{"compound": "monoclinic CuF8Fe2", "space_group": "C2/m", "method": "r2SCAN+U", "density [g/cm³]": 3.82, "energy above competing phases [meV/atom]": 68}
{"compound": "rhombohedral BiCsSe2", "space_group": "R-3m", "method": "r²SCAN", "formation energy [eV per atom]": -0.90}
{"compound": "cubic CeCs2F6Na", "space_group": "Fm-3m", "method": "PBE+U, of the electrons alone", "refractive index": 1.502, "birefringence": 0.000}
{"compound": "Ag2VO4", "space_group": "P-1", "method": "r2SCAN+U", "magnetic moment [μB per atom]": 0.00}
{"compound": "hexagonal Co4KO8", "space_group": "P6_3/mmc", "method": "r²SCAN", "density [g/cm³]": 3.86, "energy above competing phases [meV/atom]": 62, "cohesive energy [eV/atom]": 4.57, "states at Fermi level [per eV per atom]": 0.31}
{"compound": "LiPbBr3", "space_group": "R-3", "method": "r2SCAN+rVV10", "volume [Å³ per atom]": 29.6}
{"compound": "K2NbO3F", "space_group": "I4mm", "method": "r²SCAN", "density [g/cm³]": 3.69, "energy above competing phases [meV/atom]": -4, "cohesive energy [eV/atom]": 5.33}
{"compound": "hexagonal AuGdSb", "space_group": "P6_3/mmc", "method": "r²SCAN", "magnetic moment [μB per atom]": 0.00}
{"compound": "orthorhombic CuRbS3Zr", "space_group": "Cmcm", "method": "r²SCAN", "energy to give off solid S [eV per atom]": 1.93, "mass that the first step gives off as S [%]": 6.4}
{"compound": "NaTlS2", "space_group": "I-42d", "system": "metal: Na", "method": "r²SCAN", "reduction limit against Na [V]": 1.97, "capacity for Na of the first step of reduction [mAh/g]": 74, "oxidation limit against Na [V]": 2.05, "capacity for Na of the first step of oxidation [mAh/g]": 34}
{"compound": "SrMnSi2O6", "space_group": "I4/m", "method": "r2SCAN+U", "volume [Å³ per atom]": 13.9}
{"compound": "orthorhombic HgIn2PbTe4", "space_group": "I222", "method": "r2SCAN+rVV10", "volume [Å³ per atom]": 30.6}
{"compound": "Li5Ga2Al3O10", "space_group": "C2/m", "method": "r²SCAN", "theoretical band gap [eV]": 6.05}
{"compound": "monoclinic nickel oxide hydroxide", "space_group": "C2/c", "method": "r²SCAN", "density [g/cm³]": 4.54, "energy above competing phases [meV/atom]": 6, "cohesive energy [eV/atom]": 4.23, "experiment": "NiO(OH) (β): density = 4.62 g/cm³ (powder, X-ray diffraction)"}
{"compound": "monoclinic NaO6RuW", "space_group": "P2_1", "method": "r2SCAN+U", "density [g/cm³]": 6.30}
{"compound": "hexagonal Bi2CoSc3Zr3", "space_group": "P-62m", "method": "LDA", "theoretical band gap [eV]": 0.00}